DFT results

compound, case, theory, remark, result
"Mo (110), bare", "reaction MoCl5 → MoCl4* + Cl* at a full inhibitor layer of (dimethylamino)dimethyl(octyl)silane (bound by SiMe2(nOct)(NMe2) → SiC12H28N* + ½ H2; 2.6 per nm²), lateral cell area 1.54 nm², under 10 Pa of gas", transition-state theory on optB88-vdW//r2SCAN+rVV10, "not checked against measurements; each molecule is taken to wait as the bound ion; from a constrained structure, not a true saddle; the adsorbed precursor is ionized, so this holds only at about one per cell; with estimated vibrations", "Arrhenius activation energy of the reaction from the adsorbed state (400 °C) 1.68 eV; log10 of the rate constant of the reaction from the adsorbed state in s⁻¹ (400 °C) -0.6; log10 of the forward rate per site in s⁻¹, ignoring the reverse reaction (400 °C) -0.6"
amorphous HfO2 with 6.7 OH per nm², "reaction [C8H11O2Si]* + HfCp(NMe2)3 → NMe2* + [C8H11O2Si]Hf(C5H5)(NMe2)2* (HfCp(NMe2)3 = (cyclopentadienyl)tris(dimethylamido)hafnium) at a full inhibitor layer of trimethoxy(phenyl)silane (bound by SiPh(OMe)3 + H* → SiC8H11O2* + CH4O; 2.5 per nm²), 1.19 nm² cell, gas at 10 Pa", transition-state theory on ωB97M-V//r2SCAN+rVV10, "not checked against measurements; from a constrained structure, not a true saddle; one patch of a glass that a learned potential made; with estimated vibrations", Arrhenius activation energy of the reaction from the adsorbed state (250 °C) 3.76 eV; log10 of the rate constant of the reaction from the adsorbed state in s⁻¹ (250 °C) -28.1; log10 of the reaction probability per collision (250 °C) -39.5